Calculated properties

At the HSE06 level, F on O's site next to Sc on Mg's site in MgO (space group Fm-3m) (charge 0, spin 1, about Cs symmetry, nucleus: O with 5 Mg at 2.05 to 2.11 Å and 1 Sc at 2.26 Å, 2.26 Å from the atom with the most spin) (remark: the ground state is unsure) shows a net p spin on the atom (in its PAW sphere) of 0.007 electrons.
According to transition-state theory on RPBE//r²SCAN+rVV10, the reaction NH3(g) → NH2* + H* (dissociative adsorption; NH2 goes to the In atom and H to the N atom) at two bonded surface atoms (bare In and bare N) on clean GaN(101̄0) surface (surface cell area 1.32 nm²) (remark: r2SCAN+rVV10 missed its lab check on barriers) has a log10 of the rate constant of crossing the barrier in s⁻¹ (from the adsorbed state, 700 °C) of 9.6, a log10 of the rate constant of crossing the barrier in s⁻¹ (from the adsorbed state, 900 °C) of 10.2 and a log10 of the rate constant of crossing the barrier in s⁻¹ (from the adsorbed state, 1100 °C) of 10.7.